Computed values

## otherwise H-covered 4H-SiC(000-1), reaction SiH2Cl2(g) → SiH2Cl* + Cl* (dissociative adsorption) at two neighbouring top atoms (bare C and bare C), 0.98 nm² cell
HSE06-D3(BJ)//r²SCAN+rVV10 results
remark: not checked against measurements
binding energy before reaction (negative if bound): -0.53 eV
E(product) − E(separated reactants): -3.26 eV

## the gas-phase ion-pair formation e⁻ + BH2(CF3) → BH(CF3)⁺ + H⁻ + e⁻
PBE0-D3(BJ)//ωB97X-D3(BJ) results
remark: not checked against measurements
0 K thermochemical threshold energy: 12.76 eV